CHNH<sub>2</sub> on Al-terminated RuAl(100) was studied in rev-vdW-DF2, where its net Bader charge on the adsorbate equals -1.26 e, its work function change on adsorption (one adsorbate per 1.07 nm²) equals -0.36 eV and its highest harmonic wavenumber of the adsorbate equals 3354 cm-1.
Within PBEsol, SnP3 in R-3m (r2SCAN structure) is found to have a product ρλ of resistivity and mean free path (constant mean free path, along a) of 32.1 ×10⁻¹⁶ Ω m², a product ρλ of resistivity and mean free path (constant mean free path, along c) of 19.8 ×10⁻¹⁶ Ω m² and a product ρλ of resistivity and mean free path (constant mean free path, from the conductivity's mean over directions) of 26.6 ×10⁻¹⁶ Ω m².
Within r2SCAN+rVV10, Pb-substituted m-phase ZrO<sub>2</sub> (P21/c) with a Pb cation fraction of 6.25% and a compensating O-vacancy fraction of 3.12% (zero pressure, one Zr<sub>30</sub>Pb<sub>2</sub>O<sub>62</sub> SQS) is found to have a mean Born effective charge of Pb of 3.32 e, a mean Born effective charge of Zr of 5.32 e and a mean Born effective charge of O of -2.68 e.
Within RPBE//rev-vdW-DF2, the reaction CH2* → CH* + H* on Ni(111) (remark: not checked against measurements) is found to have a reaction energy (each species adsorbed separately) of -0.33 eV.
Within r2SCAN, the Ga<sub>Zr</sub>–V<sub>O</sub> complex in monoclinic zirconium(IV) oxide (+1 charge state, on the oxygen site with 3 zirconium neighbors between 2.05 and 2.16 Å) is found to have a Bader charge of O (one atom 3.9 Å from the defect's centre) of -1.36 e, a Bader charge of Zr (mean over 2 atoms 4.0 Å from the defect's centre) of 2.67 e, a Bader charge of O (one atom 4.1 Å from the defect's centre) of -1.33 e and a Bader charge of O (one atom 4.9 Å from the defect's centre) of -1.35 e.
the CHC* → C2* + H* step on the Si-terminated RhSi(011) slab (MnP prototype, axes b < a < c) was studied in optB88-vdW//rev-vdW-DF2 (remark: the same calculation in rev-vdW-DF2 missed its lab check), where its activation barrier from the adsorbed reactant equals 1.82 eV.
A C atom (bonded to 3 H and N; one of 4 alike) of intact adsorbed SiH2(NMe2)2 on bare CoSi2(111), ending in a Si-Co-Si trilayer (coverage 0.91 per nm²) was studied in RPBE ΔSCF on r2SCAN+rVV10 geometries (remark: not checked against measurements; partly dissociated, with a bond stretched by over 18%), where its core-level C 1s binding-energy shift (relative to C bonded to 3 H and N in gaseous SiH2(NMe2)2, after adding the adsorbate-free surface's work function) equals -0.85 eV.
the gas-phase dissociative electron attachment e⁻ + Ru(EtCp)(CO)2 → Ru(CO)2 + EtCp⁻ was studied in PBE0-D3(BJ)//ωB97X-D3(BJ) (remark: not checked against measurements), where its thermochemical threshold energy at 0 K equals 2.45 eV.
Ir on free-standing graphene with an O_4 divacancy (O substituting rim carbons) (adsorption minimum, periodically repeated 70-atom sheet) was studied in r2SCAN+rVV10, where its work function (on the atom's side) equals 4.03 eV.
A Zn atom (bonded to 4 O; 3.96 Å from the defect) at an O vacancy holding one H (charge -1; as H on metal; the missing O was bonded to 3 In; nearest metals In at 1.9 Å, In at 1.9 Å, In at 2.0 Å, Zn at 2.9 Å and Ga at 3.5 Å) in melt-quenched amorphous InGaZnO<sub>4</sub> (quench rate 3 K/ps) was studied in r2SCAN (remark: such values missed their lab check; a learned potential made the glass; metals trap two of the electrons, and in HSE06 such forms are almost never as stable as charge +1; includes a lasting rearrangement of the glass), where its quadrupole coupling C_Q of ⁶⁷Zn equals 20.0 MHz and its field-gradient asymmetry η equals 0.79.
Within HSE06, wz-GaN:Ca,Hf with 16.7% Ca and 16.7% Hf as percentages of all cation sites (zero stress, one Ga<sub>32</sub>Ca<sub>8</sub>Hf<sub>8</sub>N<sub>48</sub> special quasirandom structure (SQS), single-domain) (remark: the same calculation in r2SCAN+rVV10 missed its lab check) is found to have a piezoelectric constant d33 of 10.1 pm/V, a piezoelectric constant d31 of -4.5 pm/V, a piezoelectric constant d15 of -3.9 pm/V and a piezoelectric constant d33,f of a clamped film (along c) of 5.76 pm/V.
Within LC-ωPBE-D3(BJ)/SMD//B3LYP-D4 with no outer waters, the aqueous equilibrium [Ti(H2O)7]⁴⁺ + Cl⁻ ⇌ [TiCl(H2O)5]³⁺ + 2 H2O (remark: the same calculation in ωB97M-V/SMD missed its lab check; the method's mean absolute error on like measurements is 8.8 log units) is found to have a log10 of the binding constant at 25 °C of 17.4.
the dissociative attachment process e + LaCl<sub>3</sub>(OH<sub>2</sub>) → Cl + LaCl<sub>2</sub>(OH<sub>2</sub>)⁻ in the gas phase was studied in B2GP-PLYP-D3(BJ)//ωB97X-D3(BJ) (remark: not checked against measurements), where its thermochemical threshold energy at 0 K equals 4.52 eV.
Within r2SCAN+rVV10, the Cu monomer on monolayer MoS<sub>2</sub> (remark: this method missed its lab check on barriers) is found to have a hopping diffusion barrier in the easiest direction of 0.324 eV.
Within ωB97X-D3(BJ), gaseous Sb(OEt)3⁻ (doublet, anion of: triethoxoantimony) is found to have a zero-point energy of 5.668 eV.
Si-doped tetragonal Hf<sub>0.5</sub>Zr<sub>0.5</sub>O<sub>2</sub> (P42/nmc) with 12.5% of the cation sites substituted (zero pressure, one Hf<sub>14</sub>Zr<sub>14</sub>Si<sub>4</sub>O<sub>64</sub> SQS) was studied in PBEsol (remark: not checked against measurements; the tetragonal cell is distorted, and is tetragonal only on average), where its shortest edge of the pseudocubic cell equals 4.999 Å, its middle edge of the pseudocubic cell equals 5.051 Å and its longest edge of the pseudocubic cell equals 5.215 Å.
gaseous InCl(OPh) (name: chloro(phenoxo)indium) was studied in ωB97M-V//ωB97X-D3(BJ) (remark: not checked against measurements), where its adiabatic electron affinity equals 3.41 eV.
Within CCSD(T)//PBE0-D3(BJ), the gas-phase reaction GeCl3(NHEt) → GeCl3(NH2) + C2H4 (remark: not checked against measurements) is found to have an activation enthalpy at 298 K (one step) of 301.2 kJ/mol.
Within rev-vdW-DF2, an N,N'-dimethylacetamidinate (Me-amd) adlayer on Al/Ni-terminated NiAl(110) (0.94 nm² cell, Me-amd: N,N'-dimethylacetamidinate) (remark: not checked against measurements) is found to have a mean formation energy per adsorbate (1.1 per nm², against CH4(g), NH3(g) and H2(g)) of 3.18 eV, a mean formation energy per adsorbate (2.1 per nm², against CH4(g), NH3(g) and H2(g)) of 3.20 eV, a mean formation energy per adsorbate (3.2 per nm², against CH4(g), NH3(g) and H2(g)) of 3.38 eV and a mean formation energy per adsorbate (4.3 per nm², against CH4(g), NH3(g) and H2(g)) of 3.82 eV.
Within HSE06, tetragonal (P42/nmc) HfO2 with Zr on 25% of the cation sites (stress-free, one quasi-random Hf24Zr8O64 cell) is found to have a calculated band gap (counting any defect levels) of 6.12 eV.
C<sub>2</sub>H<sub>6</sub> on the bare Cu<sub>2</sub>O(111) surface (molecular adsorption, coverage 0.81 nm⁻²) was studied in rev-vdW-DF2//r2SCAN+rVV10, where its adsorption energy (negative if bound) equals -0.34 eV.
the formation of the SnH⁺/Cl⁻ ion pair in electron collisions with free SnHCl molecules was studied in PBE0-D3(BJ)//ωB97X-D3(BJ) (remark: not checked against measurements), where its thermochemical threshold energy at 0 K equals 7.68 eV.
A Zn atom (bonded to 4 O at 1.91 to 2.04 Å) in amorphous phase of In-Ga-Zn-O with 1:3:6 cation stoichiometry (non-defective cell, melt-quench realization 1) was studied in r2SCAN (remark: such values missed their lab check; a learned potential made the glass), where its quadrupole coupling C_Q of ⁶⁷Zn equals 19.3 MHz and its field-gradient asymmetry η equals 0.88.
Within r2SCAN+rVV10, the reaction Si-O + CH3OH → Si-OCH3 + H-O of one molecule with one Si-O bond in organosilicate glass (SiCOH) with two methyl groups to three Si (modelled as Si27C18O45H54) (at one 1.62 Å bond picked as typical, with the attacked Si bonded to 4 O, and the leaving O to 2 Si at an angle of 139° to the bond) (remark: the glass is a bond-switching model) is found to have a zero-point correction to the energy of the molecule beside the bond before it reacts (relative to the free gas and the empty glass) of 0.06 eV, a zero-point correction to the transition-state energy (relative to the free gas and the empty glass) of -0.04 eV and a zero-point correction to the reaction energy (from the free gas and the empty glass) of 0.07 eV.